Simulation summary

Task: estimate the hybrid DFT (HSE06) result for Sn8S3Se4Te (R3m, no. 160) (on the lattice of Ge8S3Se4Te).
Answer: theoretical electronic band gap 0.0 eV

Q: What does MACE-MPA-0 (machine-learned potential) give for intermetallic BaZnInGa2 (Imm2, no. 44)?
A: The GH is 25.50 GPa, the Hill-averaged Young's modulus is 63.43 GPa, the ν (Hill average) is 0.244, the polycrystalline P-wave velocity is 3.489 km s⁻¹, the aggregate shear-wave velocity VS is 2.031 km s⁻¹ and the θD^el is 230.8 K.

Q: What does DFT (LDA) give for intermetallic TiRhCo2 (P4/mmm, no. 123)?
A: The density of states N(E) averaged over approximately EF ± 0.4 eV is 1.334 states/eV per atom.

Q: What does PBEsol+DMFT give for intermetallic ZrNbAl (P63/mmc, no. 194)?
A: The largest persistent d-electron local moment in the paramagnet is 0.072 μB, the largest instantaneous d-shell magnetic moment is 1.717 μB and the mass enhancement factor is 1.085.